K$_{2}$TlCaBr$_{5}$ in Cmc2$_{1}$, #36 / r2SCAN+rVV10 / volume 35.5 Å³/atom
C13H8Cu2N2O5 in C2/c / r2SCAN+rVV10 / volume 11.1 Å³/atom
Y$_{6}$IrSe$_{5}$ in C2/m, #12 / r2SCAN / volume 24.7 Å³/atom
La$_{3}$Mg$_{2}$Sn in Cmmm, #65 / r2SCAN / volume 31.2 Å³/atom
HfNiZn in P-62m, #189 / r2SCAN / volume 15.0 Å³/atom
C$_{15}$H$_{15}$N$_{3}$S in P-1, #2 / r2SCAN+rVV10 / volume 9.4 Å³/atom
Zr$_{5}$FePt$_{2}$ in Pbam, #55 / r2SCAN / volume 19.8 Å³/atom
Rb$_{2}$InHCl$_{6}$ in Cm, #8 / r2SCAN+rVV10 / volume 26.7 Å³/atom
Ta$_{6}$FeIn in Pm-3, #200 / r2SCAN / volume 17.6 Å³/atom
Tl$_{3}$CuCd$_{2}$F$_{9}$ in C2/m, #12 / r2SCAN+U / volume 15.9 Å³/atom
Ag$_{6}$Au$_{5}$In in Immm, #71 / r2SCAN / volume 17.7 Å³/atom
Sr5La5CuNi4O20 in P1 / r2SCAN+U / volume 13.0 Å³/atom
YPd$_{2}$GaSi in P4/nmm, #129 / r2SCAN / volume 17.6 Å³/atom
MoPd$_{2}$Zn in P4/mmm, #123 / r2SCAN / volume 14.4 Å³/atom
NiMn$_{2}$Se$_{3}$ in P2$_{1}$/m, #11 / r2SCAN+rVV10 / volume 19.3 Å³/atom
Al2SiSe in I-42d / r2SCAN / volume 23.4 Å³/atom